DFT results

1. CS2 [Pbcn], at 1.5 GPa: r2SCAN+D3(BJ) relative enthalpy ΔH vs. the P42/mnm polymorph -10.26 meV atom⁻¹
2. orthorhombic CSe2 [Pbcn], at 4 GPa: SCAN (remark: doubtful: it includes the strain energy of another functional's geometry) relative enthalpy ΔH vs. the P42/mnm polymorph -21.03 meV atom⁻¹